Calculated properties

[r2SCAN meta-GGA] Rh8Ir (I4/mmm), (100) face: WF = 4.47 eV
[r2SCAN meta-GGA] Ti4N (Cmmm), (201) face: WF = 4.25 eV